Calculated properties

Task: estimate the PBEsol ΔSCF on r2SCAN+rVV10 geometries result for a Cl atom (in Cl3Zr; bonded to Zr; accepting an H bond from O; Cl-Zr 2.46 Å) of the adsorbed product of the step O-H* + ZrCl4 → O-ZrCl3* + HCl on hydroxylated α-Al2O3(0001), with 15.3 bridging OH per nm² (coverage 0.73 per nm²) (remark: not checked against measurements; the product may have lower forms).
Answer: Cl 2p3/2 core-electron binding energy shift (ΔCEBE) relative to Cl bound to Zr in an isolated ZrCl$_4$ molecule -3.57 eV

Task: estimate the RPBE ΔSCF on r2SCAN+rVV10 geometries result for a Cl atom (bonded to Nb, and to 2 Ru of the surface; one of 2 alike) of intact adsorbed NbCl5 on pristine ruthenium (0001) substrate (areal coverage of 0.99 per square nanometer) (remark: not checked against measurements).
Answer: shift in chlorine 2p3/2 binding energy, referred to the vacuum level by adding the adsorbate-free surface's work function, from that of Nb-bonded Cl lying 2.32 Å from its heavy neighbor in NbCl$_5$ vapor -1.59 eV